Simulation summary

With transition-state theory on HSE06//r²SCAN+rVV10 with r²SCAN+rVV10's prefactor, we obtain for a single aluminum adatom on the silicon (100)-(2×1) surface with one chlorine atom bonded to every dimer atom (remark: the same calculation in r2SCAN+rVV10 missed its lab check on barriers; a lower site between the capping atoms may have been missed; may depend on the cell and k-mesh) a rate per path of hopping in the easiest direction (25 °C) of 2.6e+07 s⁻¹, a rate per path of hopping in the easiest direction (100 °C) of 2.2e+08 s⁻¹, a rate per path of hopping in the easiest direction (250 °C) of 2.6e+09 s⁻¹ and a rate per path of hopping in the easiest direction (400 °C) of 9.9e+09 s⁻¹.

Calculations on the homogeneous gas reaction VOCl3 + H2O → V(OH)2Cl3 (addition route) with r²SCAN-D4//ωB97X-D3(BJ) (remark: not checked against measurements) yield a reaction enthalpy at 298 K of 49.3 kJ/mol.

With PBEsol ΔSCF on r²SCAN geometries, we obtain for a Ta-for-Ga substitution (Ta_{Ga}) in indium gallium zinc oxide (P2/m) (Ga and Zn ordered in rows, charge +2, atom: Ga with 4 O at 1.85 to 1.91 Å, 3.3 Å from the defect) (remark: such values missed their lab check, which had only other elements) a core-level Ga 2p binding-energy shift (relative to the perfect crystal) of 0.90 eV.

With rev-vdW-DF2, we obtain for the elementary step SiClF2* + * → SiClF* + F* on Mo3Si(110) with Si termination (remark: not checked against measurements) a reaction energy (each species adsorbed separately) of 0.41 eV.

Calculations on the reaction [C2H5O]* + MoOCl4 → Cl* + [C2H5O]MoOCl3 at a full inhibitor layer of ethanol (bound by EtOH → C2H5O* + ½ H2; 6.7 per nm²), less one molecule per cell, on clean (100)-oriented TiN surface (1.78 nm² supercell) with rev-vdW-DF2//r²SCAN+rVV10 (remark: not checked against measurements) yield a reaction energy (from the separated reactants to the separated products) of -0.20 eV.

With r²SCAN + T-matrix, we obtain for Fe on B's site in BN (F-43m) (charge +1) (remark: not checked against measurements; the defect's scattering is probably a little low; a weak resonance can come from the cell's size) a resonant phonon-scattering frequency of 7.8 THz.

Calculations on an O atom (of a hydroxyl; neighbours Zn at 2.04 Å (which has 5 O), Zn at 2.09 Å (4 O), In at 2.22 Å (6 O); H at 1.011 Å; 1.01 Å from the defect) at an O vacancy holding two H (charge +2; as one H on metal and a hydroxyl; the missing O was bonded to 2 In and 1 Ga; nearest metals Ga at 1.7 Å, In at 2.1 Å, Zn at 3.2 Å, In at 3.3 Å and Zn at 3.4 Å) in a-InGaZnO (In:Ga:Zn = 5:1:6) with LAK on r²SCAN geometries (remark: such values missed their lab check; a learned potential made the glass) yield a quadrupole coupling C_Q of ¹⁷O of -3.71 MHz and a field-gradient asymmetry η of 0.50.

With r²SCAN ΔSCF on r²SCAN+rVV10 geometries, we obtain for a Br atom (in Br3Si; bonded to Si, and to Al of the surface; one of 3 alike) of reacted SiBr4 (split into Br3Si (on Al and O) and Br (on Al)) on pristine (0001) facet of α-phase Al2O3 (adsorbed at an areal density of 0.73/nm²) (remark: not checked against measurements; other products may be lower) a core-level Br 3d5/2 binding-energy shift (relative to Br bonded to Si in gaseous SiBr4) of -1.38 eV, an initial-state part of the Br 3d5/2 shift (relative to Br bonded to Si in gaseous SiBr4) of -0.30 eV and a final-state (screening) part of the Br 3d5/2 shift (relative to Br bonded to Si in gaseous SiBr4) of -1.08 eV.

With transition-state theory on rev-vdW-DF2//r²SCAN+rVV10, we obtain for the reaction N-H* + HfCp(OMe)3 → N-Hf(OMe)3* + CpH (HfCp(OMe)3 = (cyclopentadienyl)trimethoxohafnium) on AlN(0001) with 0.75 ML NH2 + 0.25 ML NH3 on the surface Al atoms (lateral cell area 1.00 nm², under 10 Pa of gas) (remark: this method missed its lab check on sticking probabilities; a lower path may exist; the polar slab has an unscreened field; with estimated vibrations) a log10 of the net rate per site in s⁻¹, ignoring competing reactions (150 °C) of -19.3, a log10 of the net rate per site in s⁻¹, ignoring competing reactions (250 °C) of -16.6, a log10 of the net rate per site in s⁻¹, ignoring competing reactions (350 °C) of -14.8 and a log10 of the net rate per site in s⁻¹, ignoring competing reactions (450 °C) of -13.5.

Calculations on the adsorbed CH2C(C)CH2 species on the N-terminated (10-11) facet of ε-phase TaN with rev-vdW-DF2 yield a shortest bond from adsorbate C to surface Ta of 2.15 Å, a longest C-C bond length within the adsorbate of 1.49 Å and a longest C-H bond length within the adsorbate of 1.10 Å.

With r²SCAN-D4/SMD//B3LYP-D4, we obtain for Si–Si backbond cleavage by aqueous HF2⁻ at Si(OH)-Si in the H-terminated Si9 dimer cluster model of Si(100) (3 added explicit waters, c(etchant) = 1 mol/L, along the associative path) (remark: this method missed its lab check) a Gibbs energy barrier at 25 °C (largest rise from the reactants or any minimum reached first) of 56.8 kJ/mol and a log10 of the Eyring rate per bond in s⁻¹ (25 °C, 1 mol/L of etchant) of 2.8.

With r2SCAN meta-GGA, we obtain for an interstitial K atom in borosilicate glass with a B:Si ratio of 4:15 (net charge +1, mean of per-cell minimum-energy sites) (remark: this method missed its lab check; the glass is a bond-switching model) a distance from K to its nearest atom of 2.75 Å.

Calculations on an O atom (bonded to 4 Zn; 3.91 Å from the defect) at interstitial H (charge +1; as a hydroxyl; nearest metals Ga at 2.4 Å, Zn at 2.5 Å, Ga at 2.9 Å, In at 3.0 Å and In at 3.0 Å) in amorphous In-Ga-Zn oxide (In:Ga:Zn = 1:3:2) with HSE06 on r²SCAN geometries (remark: such values missed their lab check; a learned potential made the glass) yield a quadrupole coupling C_Q of ¹⁷O of -1.46 MHz.

With PBEsol on r²SCAN geometries, we obtain for W diffusion via vacancies in niobium subnitride (P-31m) (substitutional on the Nb site, paired with V_Nb) (remark: not checked against measurements; activation energies built on it missed their lab check) a migration barrier (within the (001) plane) of 3.76 eV, a upper bound on the migration barrier (in all three dimensions) of 3.77 eV and a top of the highest hop in which the guest moves (above the lowest guest-vacancy pair) of 3.76 eV.

Calculations on an isolated Rh adatom on Mo(100) with r²SCAN+rVV10 (remark: this method missed its lab check on barriers; the slab's magnetism may be an artefact) yield a hopping diffusion barrier in the easiest direction of 0.924 eV and a hopping diffusion barrier in the second easiest direction of 0.959 eV.

Calculations on a bilayer of α-In2Se3-type In2S3 (fourfold side down) in AbBcA CbBaC stacking (registry given bottom first, anions in caps) with HSE06 on r²SCAN+rVV10 geometries (remark: not checked against measurements; a layer's own planes slip at some shifts, so it may keep its form only by symmetry) yield a valence band maximum relative to the vacuum above (at 0.25 of the way from Γ to M) of -7.746 eV, a share of the valence band maximum on layer 1 from the bottom of 0.00 %, a share of the valence band maximum on layer 2 from the bottom of 100 %, a conduction band minimum relative to the vacuum above (at Γ) of -7.311 eV, a share of the conduction band minimum on layer 1 from the bottom of 97 % and a share of the conduction band minimum on layer 2 from the bottom of 3 %.

Calculations on aqueous [Al(HP2O7)(OH)(H2O)3]⁻ (octahedral, singlet, ligand bound by 2 phosphoryl O, protonated at phosphoryl O; ligand, in any protonation state: pyrophosphate) with ωB97M-V/SMD//B3LYP-D4 with no outer waters yield a lowest Wiberg bond order from Al to the ligand's phosphoryl O of 0.43, a highest Wiberg bond order from Al to the ligand's phosphoryl O of 0.46, a Wiberg bond order from Al to hydroxide of 0.50, a lowest Wiberg bond order from Al to water of 0.33 and a highest Wiberg bond order from Al to water of 0.34.

Calculations on the initial uptake of tetrakis(dimethylamido)hafnium after the inhibitor bis(dimethylamino)dimethylsilane (100 Pa; a layer with a one-molecule gap in each cell wherever it stays) on bare C54-TiSi2(001) vs. a-HfO2 (6.7 OH/nm²) (P_prec = 10 Pa) with transition-state theory on optB88-vdW//r²SCAN+rVV10 (no better than guessing on published processes) (remark: r2SCAN+rVV10 missed its lab check on sticking probabilities; first steps on ideal surfaces, not a film's selectivity; one patch of a glass that a learned potential made; the slab has a lower form; this approach missed its lab check on selectivity; uptake on HfO2 may be too high; uptake on TiSi2(001) may be too high) yield a log10 of the uptake rate on TiSi2(001) over that on HfO2 (150 °C) of 0.0, a log10 of the uptake rate on TiSi2(001) over that on HfO2 (250 °C) of 0.0 and a log10 of the uptake rate on TiSi2(001) over that on HfO2 (350 °C) of 0.0.

With transition-state theory on HSE06-D3(BJ)//r²SCAN+rVV10, we obtain for the reaction O-H* + Zr(NMe2)4 → O-Zr(NMe2)3* + HNMe2 (Zr(NMe2)4 = tetrakis(dimethylamido)zirconium) at a full inhibitor layer of bis(dimethylamino)dimethylsilane (bound by SiMe2(NMe2)2 + H* → SiC4H12N* + C2H7N; 2.1 per nm²) on amorphous SiO2 with 4.1 OH per 100 Å² of surface (lateral cell area 1.45 nm², under 10 Pa of gas) (remark: not checked against measurements; one patch of a glass that a learned potential made; the slab has a lower form; with estimated vibrations) a log10 of the net rate per site in s⁻¹, ignoring competing reactions (150 °C) of -5.0, a log10 of the net rate per site in s⁻¹, ignoring competing reactions (250 °C) of -5.1 and a log10 of the net rate per site in s⁻¹, ignoring competing reactions (350 °C) of -5.0.

Calculations on charge-compensated In-doped tetragonal HfO2 (P42/nmc) with In on 18.8% of cation sites and vacancies on 4.69% of O sites (zero stress, one Hf26In6O61 special quasirandom structure (SQS)) with r²SCAN+rVV10 (remark: this method missed its lab check; the tetragonal cell is distorted, and is tetragonal only on average) yield an energy relative to the polar Pca21 phase of -24.2 meV per formula unit.

With HSE06 hybrid DFT, we obtain for a Ga-for-Hf substitution (Ga_{Hf}) in hafnium zirconate (Pc) (polar orthorhombic phase, Hf and Zr in alternate (001) planes, charge 0, spin 1/2, about C1 symmetry, nucleus: Hf with 7 O at 2.02 to 2.36 Å, 2.36 Å from the atom with the most spin) (remark: a lower, rearranged state exists; the isotropic part lacks core polarization) an isotropic ¹⁷⁷Hf hyperfine coupling a of -12.4 MHz and an axial ¹⁷⁷Hf hyperfine coupling b (A∥ = a + 2b) of -0.47 MHz.

With DFT (PBEsol), we obtain for a single Cu adatom at an Ni-substituted A-type step of Cu(111), with every second edge atom replaced by Ni (remark: the same calculation in r2SCAN+rVV10 missed its lab check on barriers; the added element's arrangement is assumed) a hopping barrier on the upper terrace of 0.072 eV, a hopping barrier along the step's foot of 0.426 eV, a barrier for descending the step by a hop, from its upper edge of 0.551 eV, a Ehrlich-Schwoebel barrier by a hop (descent saddle less terrace saddle) of 0.365 eV, a barrier for descending the step by exchange, from its upper edge of 0.478 eV and a Ehrlich-Schwoebel barrier by exchange (descent saddle less terrace saddle) of 0.292 eV.

Calculations on Ni occupying Al sites at the coincidence-lattice interface of NiAl(110) against Ta-terminated TaN(0001) (WC structure) (interface supercell with 13:20 surface cells, twist 16.1°, TaN strain components 1.5% and -0.6%, 1 antisite atom per 1.51 nm²) with DFT (PBEsol) (remark: the same calculation in r2SCAN missed its lab check; an idealized interface, with no sites tried inside the TaN; the conductor would break within itself first) yield a Rice-Wang change in the work of separation per antisite atom (negative if embrittling) (antisite atom on the TaN fracture surface) of 2.15 eV.

Calculations on tetragonal (P42/nmc) HfO2 with La on 6.25% of the cation sites, Y on 6.25% of the cation sites and compensating vacancies on 3.12% of the O sites (stress-free, one quasi-random Hf28La2Y2O62 cell) with r²SCAN+rVV10 (remark: not checked against measurements; the tetragonal cell is distorted, and is tetragonal only on average) yield a mean optical permittivity of 4.67.

With ωB97M-V//ωB97X-D3(BJ), we obtain for the vapor-phase ligand metathesis of MoCl5 with AlH3 giving MoHCl4 and AlH2Cl (remark: not checked against measurements) a reaction enthalpy at 298 K of -117.3 kJ/mol, a Gibbs energy of reaction at 100 °C and 1 bar of -127.3 kJ/mol, a Gibbs energy of reaction at 200 °C and 1 bar of -129.7 kJ/mol, a Gibbs energy of reaction at 300 °C and 1 bar of -132.0 kJ/mol and a Gibbs energy of reaction at 400 °C and 1 bar of -134.2 kJ/mol.

With PBE0-D3(BJ), we obtain for the gas-phase reaction Rh(iPr-amd)(CO)2 → Rh(iPr-amd)(CO) + CO (iPr-amd: N,N'-diisopropylacetamidinato) a Rh-C distance to the leaving ligand in the reactant of 1.845 Å, a total Wiberg-Mayer bond order to the leaving ligand of 1.01, a relaxed force constant of the bond that breaks of 331 N/m, a Bader charge on the leaving ligand in the reactant of -0.13 e and an electronic dissociation energy to unrelaxed fragments of 245 kJ/mol.

With HSE06 + transition-state theory with a kT/h prefactor, we obtain for a dangling bond on an As atom back-bonded to one As, one Ga and one In, near the interface between Al2O3 and In0.5Ga0.5As(001) terminated by As (1.4 Å into the In0.5Ga0.5As from interface 2, the lower As-terminated (001) face of In0.5Ga0.5As against Al2O3, total charge +1, reaction: As-H + H in a bond of the channel → bare As + H2) (remark: one path at one site in one model; the bonds that change differ from those named; an end point may not be fully relaxed; more than one step, with one saddle converged; the reactants have a lower arrangement; not checked against measurements) a log10 of the zero-point-corrected forward rate per second (at 125 °C) of -8.2 and a log10 of the zero-point-corrected forward rate per second (at 400 °C) of 0.6.

Calculations on a wurtzite-phase Al0.75Sc0.25N (0001) layer between two grounded Hf (0001) contacts (8-cation-layer film, minority cations ordered in zigzag chains, hcp-Hf electrodes strained to the film lattice, monodomain) with r²SCAN+rVV10 (remark: not checked against measurements) yield a lower principal strain of the electrode to fit the film (positive if tensile) of 0.8 % and a higher principal strain of the electrode to fit the film (positive if tensile) of 1.4 %.

With r²SCAN-D4//ωB97X-D3(BJ), we obtain for the reaction SiF2(NH2)(g) + e⁻ → SiF(NH2)⁺(g) + F⁻(g) + e⁻ (remark: not checked against measurements) a thermochemical threshold energy at 0 K of 10.55 eV.

With B2GP-PLYP-D3(BJ)//ωB97X-D3(BJ), we obtain for the gas-phase dissociative electron attachment e⁻ + Ru(Me-amd)2(CO) → Ru(Me-amd)(CO)⁻ + Me-amd (Me-amd: N,N'-dimethylacetamidinato) (remark: not checked against measurements) a thermochemical threshold energy at 0 K of 2.68 eV.

Calculations on Y,Ce-codoped m-ZrO2 (P21/c), 6.25% Y and 3.12% Ce per cation site, compensating V_O on 1.56% of O sites (zero stress, one Zr29Y2CeO63 special quasirandom structure (SQS)) with r²SCAN+rVV10 yield a mean static permittivity (at fixed strain) of 20.2, a lowest principal static permittivity (at fixed strain) of 17.1, a middle principal static permittivity (at fixed strain) of 21.1 and a highest principal static permittivity (at fixed strain) of 22.5.

With HSE06 on r²SCAN+rVV10 geometries, we obtain for polar orthorhombic (Pca21) Hf0.5Zr0.5O2 with Ca on 3.12% of the cation sites and compensating vacancies on 1.56% of the O sites ((001) film at -2% biaxial strain, one quasi-random Zr16Hf15CaO63 cell, lowest unconstrained path found for polarization reversal in 32 formula units) a calculated band gap (at the transition state) of 5.33 eV.